{"compound": "an O vacancy with added H near the interface of amorphous HfO2 on amorphous Al2O3", "system": "0.1 Å into the amorphous Al2O3 from interface 1", "method": "TASK", "remark": "one site in one model; a metastable level in HSE06; the same calculation in HSE06 missed its lab check", "transition level above valence band of amorphous HfO2 (+1/0) [eV]": 4.27, "transition level above valence band of amorphous HfO2 (0/-1) [eV]": 4.45}
{"compound": "interstitial H near the HfO2/Ga-terminated GaAs(001) interface", "system": "2.5 Å into the GaAs from interface 2, the lower cation-terminated (001) face of GaAs against HfO2, bonded to 1 As at charge +1, bonded to 1 Ga at charge -1", "method": "hybrid DFT (HSE06)", "remark": "one site in one model; a metastable level; this method missed its lab check", "transition level above valence band of amorphous HfO2 (0/-1) [eV]": 2.46, "transition level below conduction band of amorphous HfO2 (0/-1) [eV]": 3.10}